Computed values

## EtNH2 adsorbed on α-quartz SiO2(0001) with 9.7 geminal silanols per nm², coverage 0.70 per nm², intact
r²SCAN+rVV10 results
deformation energy of the surface: 0.52 eV
deformation energy of the adsorbate: 0.01 eV
interaction energy of the deformed adsorbate and surface: -1.33 eV
nonlocal dispersion term of the adsorption energy: -0.19 eV

## otherwise H-covered Si(001)-2×1, with one Sn atom just under the site, reaction Cl* + H* → HCl(g) (recombinative desorption) at neighbouring atoms of two dimers in one row (Si-Cl and Si-H), 2.36 nm² cell
r²SCAN+rVV10 results
zero-point correction to the activation barrier: -0.09 eV
zero-point correction to the reaction energy (to the separated products): -0.08 eV

## Si, Y$_{\mathrm{Si}}$, charge 0, spin 1/2, about C1 symmetry, nucleus: Si with 4 Si at 2.36 to 2.37 Å, 3.07 Å from the atom with the most spin, mean of 2 alike
hybrid DFT (HSE06) results
remark: sensitive to the k-mesh; the isotropic part lacks core polarization
principal ²⁹Si hyperfine value (smallest in size): -29.7 MHz
principal ²⁹Si hyperfine value (middle in size): -31.7 MHz
principal ²⁹Si hyperfine value (largest in size): -35.7 MHz

## Rh (Fm$\bar{3}$m), Cd$_{\mathrm{Rh}}$
r²SCAN + defect scattering theory results
residual resistivity in the dilute limit: 2.96 μΩ cm per at.%

## Y,Ce-codoped polar orthorhombic (Pca2_1) ZrO$_{2}$ with Y on 6.25% and Ce on 3.12% of the cation sites and compensating vacancies on 1.56% of the O sites, stress-free, one quasi-random Zr29Y2CeO63 cell, single domain, axis 1 the long one and 3 along the polarization as counted from fluorite
DFT (PBEsol) results
remark: not checked against measurements
piezoelectric constant d33: -2.3 pm/V
piezoelectric constant d31: -0.7 pm/V
piezoelectric constant d32: -3.4 pm/V
piezoelectric constant d15: -1.7 pm/V
piezoelectric constant d24: 10.7 pm/V
piezoelectric constant d33,f of a clamped film (along c): -3.77 pm/V

## originally clean (10$\bar{1}$0) surface of β-Si$_{3}$N$_{4}$ after replacement of 2 N with 3 O per site at a site density of 6.0 nm⁻², 1.32 nm² cell
r²SCAN+rVV10 results
remark: the slab may be too thin
shift of the vacuum level from the unmodified surface (against the potential deep in the slab): -0.60 eV

## a-HfO$_{2}$ (6.7 OH/nm²), reaction C4H4N* + H* → pyrrole at a full inhibitor layer of pyrrole (bound by pyrrole + OH* → C4H4N* + H2O; 3.3 per nm²), 1.19 nm² cell
ωB97M-V//r²SCAN+rVV10 results
remark: r2SCAN+rVV10 missed its lab check on layers' densities and losses; one patch of a glass that a learned potential made
activation barrier: 0.72 eV
reaction energy (to the adsorbed products): 0.36 eV
reaction energy (to the separated products): 1.14 eV
desorption energy of the gaseous product: 0.78 eV

## amorphous 3:1:1 indium-gallium-zinc oxide, In atom (bonded to 5 O; 3.10 Å from the defect) at interstitial H (charge -1; as H on metal; nearest metals In at 1.7 Å, In at 2.1 Å, In at 3.1 Å, In at 3.5 Å and Ga at 4.0 Å)
DFT (r2SCAN) results
remark: such values missed their lab check, which had only other elements; a learned potential made the glass; usually not the lowest form at this charge; includes a lasting rearrangement of the glass
quadrupole coupling C_Q of ¹¹⁵In: 270 MHz
field-gradient asymmetry η: 0.48